First-principles data

Q: What does RPBE on rescaled r2SCAN geometries give for oxygen trapped by the carbon vacancy in CMo2 [Pbcn] (O next to 6 Mo) (remark: not checked against measurements; the lowest interstitial has a host atom off its site, which may take a high barrier to reach; in the undisturbed crystal it would dissolve less, bind to vacancies more strongly and perhaps move faster)?
A: The binding energy E_b between the vacancy and the O interstitial (zero-point vibrations omitted, positive if binding is favourable) is 1.26 eV and the O–vacancy binding energy (relative to interstitial O, positive for attraction, with r2SCAN ZPE correction) is 1.30 eV.